{"formula": "scheelite SrWO4", "sg": "I41/a", "xc": "DD-PBE0", "theoretical maximum bandgap in the neighbourhood of the Fermi energy [eV]": 7.289, "theoretical gap between the highest occupied and lowest unoccupied levels [eV]": 7.289}
{"formula": "β-lead(IV) oxide", "case": "lutetium atom occupying a lead lattice site (LuPb), 12.5% Lu doping", "xc": "DFT (r2SCAN)", "total magnetization of the cell [Bohr magnetons]": 0.926, "largest atomic spin magnetic moment [Bohr magnetons]": 0.144}
{"formula": "In3AlN4", "sg": "Pm", "case": "Hg substituting for Al (site 1 of 2), 1 in 4", "xc": "DSH", "remark": "doubtful: the k-mesh, or the interpolation on it, may be too coarse", "theoretical gap between the highest occupied and lowest unoccupied levels [eV]": 0.000}
{"formula": "Ba4Ca3MgGe4", "sg": "Pm", "xc": "hybrid DFT (HSE06)", "mean interatomic distance between calcium and its 4 nearest neighbouring atoms [angstrom]": 3.113, "mean interatomic distance between magnesium and its 4 nearest neighbouring atoms [angstrom]": 3.030}